[HSE06-D3(BJ)//r2SCAN+rVV10] (111)-oriented germanium in which every top surface atom carries one H atom, etch step (*Ge)3GeH + MeOH(g) → (*Ge)3Ge(OCH3) + H2(g) (MeOH replacing H), cell area 1.25 nm² (remark: not checked against measurements): E_ads of the reactant (negative if bound) = -0.21 eV, reaction energy ΔEr (free reactants → free products) = -0.02 eV, reaction energy before product desorption (relative to isolated reactants) = -0.10 eV, desorption energy of the gas-phase product = 0.08 eV
[ωB97M-V//r2SCAN+rVV10] hydroxylated hexagonal La₂O₃(0001) (10.0 OH nm⁻²), reaction O-AlMe2* + H2O → O-AlMe(OH)* + CH4 (co-reactant's ligand exchange; following O-H* + AlMe3 → O-AlMe2* + CH4; the grafted Al is bonded to one O and one OH of the surface), 1.20 nm² supercell (remark: not checked against measurements): reactant adsorption energy (negative if bound) = -0.96 eV, net reaction energy including product desorption, from separated reactants to separated products = -1.60 eV, reaction energy at the most stable site found, from separated reactants to separated products = -1.92 eV, energy of the adsorbed products relative to the separated reactants, before desorption = -1.77 eV, desorption energy of the gaseous product = 0.17 eV